Relaxed structures from a DFT study of Rh on Al's site in GaAlAs2 (P-4m2)

They can include metastable forms and reference structures, such as a clean host or a free molecule. Learned potentials proposed many of the starting structures, and made any amorphous part.

A periodic cell (Al11As24Ga12Rh, charge -2, net moment 2 μB), relaxed in DD-RSH-CAM:
48
Lattice="-4.0142 -8.0284 -5.6691 4.0142 -8.0284 5.6691 -8.0284 4.0142 5.6691" pbc="T T T"
Al -6.093 -6.028 -2.858
Al -1.999 -9.969 -2.783
As -2.023 -12.03 -1.453
As -1.998 -7.917 -1.491
As -1.991 -4.131 -1.492
As -6.008 -8.019 -1.412
As -6.012 -4.032 -1.437
Ga -0.044 -16.018 0.02
Ga -0.047 -12.092 0.031
Ga -0.061 -8.05 -0.032
Ga -8.023 -8.007 0.013
Ga -3.942 -8.037 -0.027
Ga -3.945 -4.001 -0.05
Ga -0.06 -3.988 -0.023
Ga -7.979 -3.963 0.052
As -0.123 -14.063 1.443
As -0.002 -10.053 1.421
As -4.029 -10.04 1.444
As -4.015 -6.012 1.41
As 0.006 -6.022 1.397
As -3.94 -2.006 1.428
As 0.047 -1.984 1.425
As -8.018 -6.011 1.458
As -7.921 -1.999 1.486
Rh -10.054 -2.007 2.637
Al -2 -10.052 2.835
Al -1.997 -6.012 2.808
Al 1.987 -6.019 2.83
Al -5.938 -1.995 2.827
Al -1.95 -1.982 2.834
Al 1.968 -10.105 2.885
Al -6.024 -10.042 2.874
Al -6 -6.029 2.858
As -2.003 -8.017 4.214
As 1.986 -8.04 4.209
As -6.02 -4.006 4.249
As -2.014 -4.006 4.234
As -6.015 -12.04 4.295
As -6.026 -8.034 4.283
As -6.027 0.003 4.261
Ga -3.98 -8.075 5.709
Ga -0.003 -8.032 5.664
Ga -4.021 -4.029 5.686
Ga -0.004 -4.013 5.671
As -4.056 -6.035 7.119
As -0.087 -6.023 7.096
As -4.012 -2.002 7.106
Al -2.059 -6.01 8.538

A periodic cell (Al11As24Ga12Rh, charge -4), relaxed in DD-RSH-CAM:
48
Lattice="-4.0142 -8.0284 -5.6691 4.0142 -8.0284 5.6691 -8.0284 4.0142 5.6691" pbc="T T T"
Al -5.92 -6.052 -2.94
Al -2.015 -9.949 -2.75
As -2.037 -12.05 -1.478
As -2 -7.93 -1.463
As -5.959 -4.08 -1.47
As -1.969 -4.144 -1.475
As -5.989 -8.009 -1.411
Ga -3.907 -3.98 -0.05
Ga -0.061 -15.995 0.004
Ga -0.053 -12.188 0.022
Ga -3.919 -8.078 -0.01
Ga -0.087 -8.103 -0.014
Ga -8.038 -7.991 -0.02
Ga -7.951 -3.949 0.015
Ga -0.082 -3.941 0.006
As 0.016 -10.135 1.408
As -8.048 -6.003 1.448
As -4.014 -6.015 1.394
As 0.017 -6.023 1.356
As 0.141 -14.105 1.462
As -4.039 -10.092 1.465
As -8.107 -2.011 1.457
As -4.004 -1.989 1.464
As 0.038 -1.938 1.458
Al -1.972 -10.097 2.818
Al -6.011 -6.04 2.831
Al -1.981 -6.017 2.775
Al 1.978 -6.032 2.807
Rh -10.001 -2.028 2.816
Al -6.087 -1.988 2.77
Al -1.976 -1.964 2.832
Al 1.958 -10.156 2.902
Al -6.039 -10.082 2.875
As 1.97 -8.059 4.164
As -1.981 -8.028 4.165
As -6.06 -4.006 4.22
As -2.024 -4.012 4.222
As -6.067 -0.005 4.243
As -6.02 -12.088 4.277
As -6.032 -8.047 4.251
Ga 0.003 -8.046 5.65
Ga -3.968 -8.119 5.675
Ga -4.054 -4.059 5.661
Ga -0.005 -4.045 5.666
As -4.073 -6.068 7.103
As -0.024 -6.05 7.102
As -4.016 -2.012 7.07
Al -2.046 -6.033 8.495

A periodic cell (Al11As24Ga12Rh, charge -3, net moment 1 μB), relaxed in DD-RSH-CAM with forces of up to 0.10 eV/Å left:
48
Lattice="-4.0142 -8.0284 -5.6691 4.0142 -8.0284 5.6691 -8.0284 4.0142 5.6691" pbc="T T T"
Al -5.982 -6.035 -2.9
Al -2.001 -9.904 -2.754
As -2.031 -12.006 -1.467
As -1.993 -7.856 -1.458
As -5.964 -4.052 -1.454
As -5.994 -7.996 -1.392
As -1.992 -4.145 -1.417
Ga -0.048 -16.001 -0.008
Ga -0.051 -12.125 0.018
Ga -4.015 -12.039 0.008
Ga -0.078 -8.059 0.002
Ga -8.04 -7.986 -0.002
Ga -3.922 -8.036 0.001
Ga -7.956 -3.956 0.004
Ga -3.937 -3.956 -0.002
Ga -0.074 -3.938 0.029
As 0.015 -14.08 1.424
As 0.016 -10.087 1.42
As -4.021 -5.996 1.424
As 0.011 -6.007 1.404
As -8.032 -2.02 1.444
As -4.03 -10.052 1.466
As -8.036 -5.99 1.451
As -3.991 -1.96 1.482
As 0.043 -1.93 1.461
Rh -10.039 -1.962 2.737
Al -1.979 -10.064 2.835
Al -1.994 -5.997 2.809
Al 1.982 -6.013 2.838
Al -6.05 -1.975 2.806
Al 1.971 -10.156 2.904
Al -6.037 -10.051 2.87
Al -6.016 -6.015 2.854
Al -1.967 -1.951 2.85
As 1.982 -8.06 4.182
As -1.989 -8.01 4.2
As -6.053 -3.99 4.248
As -2.02 -3.992 4.243
As -6.014 -12.058 4.271
As -6.032 -8.029 4.262
As -6.066 0.013 4.265
Ga -3.978 -8.1 5.683
Ga 0.007 -8.025 5.666
Ga -4.045 -4.032 5.68
As -4.063 -6.054 7.106
As -0.04 -6.02 7.106
As -4.024 -1.994 7.093
Al -2.049 -6.019 8.512

A periodic cell (Al11As24Ga12Rh), relaxed in DD-RSH-CAM:
48
Lattice="-4.0142 -8.0284 -5.6691 4.0142 -8.0284 5.6691 -8.0284 4.0142 5.6691" pbc="T T T"
Ga -4.031 -7.988 -5.616
Al -6.202 -6.009 -2.796
As -2.003 -7.861 -1.58
As -2.024 -4.19 -1.575
As -2.008 -12.015 -1.423
As -6.042 -8.036 -1.441
As -6.068 -3.987 -1.413
Ga -3.991 -7.98 -0.069
Ga -3.998 -4.069 -0.072
Ga -8.011 -8.041 0.038
Ga -0.022 -12.067 0.057
Ga -8.026 -3.97 0.098
As -4.019 -9.999 1.387
As -0.049 -10.002 1.389
As -4.021 -6.026 1.426
As -0.009 -6.026 1.425
As -3.9 -2.039 1.354
As 0.022 -2.035 1.368
As -7.983 -6.029 1.453
As -0.162 -14.043 1.584
As -7.871 -2.004 1.613
Rh -10.04 -2.005 2.573
Al 1.961 -10.067 2.798
Al -2.035 -10.022 2.827
Al -10.021 -5.988 2.788
Al -2.014 -6.026 2.837
Al 1.998 -6.019 2.834
Al -1.951 -2.011 2.813
Al -5.999 -10.02 2.859
Al -5.995 -6.045 2.887
Al -5.817 -2.025 2.854
As 2.002 -8.044 4.25
As -2.009 -4.01 4.229
As -5.98 -0.013 4.248
As -6.015 -12.007 4.305
As -6.016 -8.051 4.316
As -2.03 -8.034 4.254
As -5.978 -4.019 4.259
Ga -8.051 -3.969 5.594
Ga -8.053 -0.056 5.586
Ga -0.012 -8.024 5.666
Ga -3.99 -4.021 5.701
Ga -0.013 -3.999 5.666
Ga -4 -8.064 5.759
As -4.028 -6.02 7.134
As -0.109 -6.01 7.086
As -4.003 -2.015 7.131
Al -2.049 -6 8.567

A periodic cell (Al11As24Ga12Rh, charge -1, net moment 1 μB), relaxed in DD-RSH-CAM with forces of up to 0.14 eV/Å left:
48
Lattice="-4.0142 -8.0284 -5.6691 4.0142 -8.0284 5.6691 -8.0284 4.0142 5.6691" pbc="T T T"
Ga -4.032 -7.969 -5.589
Al -2.009 -10.018 -2.812
Al -6.186 -6.015 -2.799
As -2.014 -7.921 -1.559
As -2.005 -4.136 -1.617
As -2.013 -12.049 -1.433
As -6.021 -8.037 -1.424
As -6.072 -3.997 -1.399
Ga -3.952 -8.043 -0.057
Ga -0.067 -8.037 -0.073
Ga -3.964 -4.063 -0.102
Ga -8.012 -8.014 0.028
Ga -0.037 -12.082 0.059
Ga -8.027 -3.946 0.124
As -4.031 -10.033 1.43
As -0.026 -10.025 1.411
As -4.014 -6.034 1.394
As -0.002 -6.033 1.389
As -3.897 -2.052 1.365
As 0.037 -2.026 1.381
As -8.01 -6.019 1.472
As -0.166 -14.015 1.568
As -7.866 -1.944 1.579
Rh -10.035 -1.996 2.571
Al -2.02 -10.036 2.837
Al 1.968 -10.044 2.833
Al -2.003 -6.016 2.805
Al 1.99 -6.027 2.828
Al -5.837 -2.018 2.844
Al -1.942 -2.003 2.817
Al -6.017 -10.031 2.88
Al -5.988 -6.038 2.866
As -2.012 -8.016 4.227
As -2.009 -4.011 4.227
As -6.019 -12.02 4.321
As -6.021 -8.036 4.307
As 2.011 -8.027 4.258
As -6.003 -4.019 4.255
As -5.995 -0.008 4.25
Ga -8.078 -0.034 5.581
Ga -3.981 -8.049 5.734
Ga -0.01 -8.037 5.665
Ga -4.003 -4.013 5.688
Ga -0.008 -4.011 5.669
As -4.038 -6.008 7.124
As -0.112 -6.023 7.089
As -4.006 -2 7.117
Al -2.057 -5.999 8.562
